{"formula": "NiSiAs", "sg": "F-43m", "case": "(110) surface, film 5.9 angstroms in thickness", "xc": "PET-OMat-S (machine-learned potential)", "surface energy [J/m²]": 0.67}
{"formula": "α-quartz BeF₂", "sg": "P3₁21", "case": "(0001) surface, film 7.0 angstroms in thickness", "xc": "DFT-PBE", "electron affinity [eV]": 2.77}
{"formula": "Cd2ZnTe3", "sg": "P3m1", "case": "(11-20) surface, 6.8 Å film", "xc": "AM05", "electron affinity [eV]": 3.56}
{"formula": "Ga₄Al₂As₅Sb", "sg": "Pm", "case": "Ge substituting for Sb (GeSb), 1/4 substitution", "xc": "DFT (LDA)", "remark": "doubtful: it includes the strain energy of another functional's geometry", "substitution energy [eV]": 0.63}